Compound; Space group; Functional; Mean electron effective mass [electron masses]
RbBa3Hf3O8F3; P4/nmm, No. 129; r²SCAN+rVV10; 0.56